formula & symmetry & case & functional & result \\
\hline
Al4N2AsSb & #25 & +2% biaxial strain in the (100) plane, other dimensions held & r²SCAN+SOC & density of states within about 0.2 eV of the Fermi energy 0.186 states/eV per atom \\
CdPb3SeTe3 & #8 & - & v2-sregTM & average electron effective mass 0.21 m_e \\
GeTe3 & #11 & - & r²SCAN+rVV10 & atomic volume 29.0 Å³/atom \\
Pd8Ga6SnGe & R3 & -0.5% biaxial strain in the (0001) plane & PBEsol & atomic volume 15.0 Å³/atom \\